[PBEsol] hexagonal KAu2Zn3 (space group P6/mmm): resistivity of a square wire of width 8 nm at 300 K = 12.4 μΩ·cm